DFT results

| Formula | Space group | System | Theory | Result |
|---|---|---|---|---|
| Cd3HgSe2Te2 | Amm2 | substitutional P impurity at the Te site, substituted fraction x = 1/8 | r2SCAN meta-GGA | unit cell dimension a 4.444 Å; b lattice parameter 8.957 Å; lattice constant c 12.61 Å; mean distance between the dopant and its 4 nearest neighbours 2.500 Å; volumetric strain based on volume per atom -2.185 % |
| FePtNi2 | P4/mmm | substitutional Cu impurity at the Fe site, substituted fraction x = 1/8 | r2SCAN meta-GGA | unit cell dimension a 3.653 Å; lattice constant c 3.664 Å; mean distance between the dopant and its 12 nearest neighbours 2.600 Å; volumetric strain based on volume per atom -0.262 % |
| ZrSi2 | C2/c | substitutional Sb impurity at the Si site (next to 2 Si and 6 Zr), substituted fraction x = 1/20 | r2SCAN meta-GGA | unit cell dimension a 3.718 Å; b lattice parameter 14.97 Å; lattice constant c 3.689 Å; mean distance between the dopant and its 8 nearest neighbours 2.841 Å; volumetric strain based on volume per atom 2.152 % |
| AgIn2 | Fm-3m | - | r2SCAN meta-GGA | unit cell dimension a 6.615 Å |
| NaSc2BiO6 | R3 | Ca substituting for Na, 1 in 4 | r2SCAN meta-GGA | unit cell dimension a 5.514 Å; lattice constant c 14.64 Å; mean distance between the dopant and its 6 nearest neighbours 2.378 Å; volumetric strain based on volume per atom 0.888 % |
| GaAl2P2Sb | Imm2 | - | r2SCAN meta-GGA | unit cell dimension a 4.029 Å; b lattice parameter 4.031 Å; lattice constant c 17.06 Å |
| NbWCo3Ni3 | Amm2 | - | r2SCAN meta-GGA | unit cell dimension a 4.121 Å; b lattice parameter 5.110 Å; lattice constant c 8.794 Å; volumetric mass density 11.29 g/cm^3; average nearest-neighbour interatomic distance 2.477 Å; average bond length from Nb to its 12 closest atoms 2.557 Å |
| Pd2In3 | P4/mbm | - | r2SCAN meta-GGA | unit cell dimension a 7.314 Å; lattice constant c 3.617 Å; volumetric mass density 9.565 g/cm^3; average nearest-neighbour interatomic distance 2.764 Å; shortest interatomic contact 2.754 Å |
| MgZr6Sn | P-6m2 | - | r2SCAN meta-GGA | unit cell dimension a 6.329 Å; lattice constant c 5.168 Å |
| Zr3S5Te | P31m | - | HSE06+D3 | unit cell dimension a 6.428 Å; lattice constant c 6.328 Å; volumetric mass density 4.119 g/cm^3; average nearest-neighbour interatomic distance 2.589 Å; avg. interlayer spacing 6.328 Å |
| KZnSb | P-6m2 | substitutional In impurity at the Zn site, substituted fraction x = 1/8 | r2SCAN meta-GGA | unit cell dimension a 4.555 Å; lattice constant c 5.384 Å; mean distance between the dopant and its 3 nearest neighbours 2.771 Å; volumetric strain based on volume per atom 2.311 % |
| In4Al3P3As4 | Cm | substitutional Zn impurity at the In site (site 3 of 4), substituted fraction x = 1/12 | r2SCAN meta-GGA | unit cell dimension a 7.100 Å; b lattice parameter 4.099 Å; lattice constant c 23.73 Å; mean distance between the dopant and its 4 nearest neighbours 2.415 Å; volumetric strain based on volume per atom -1.242 % |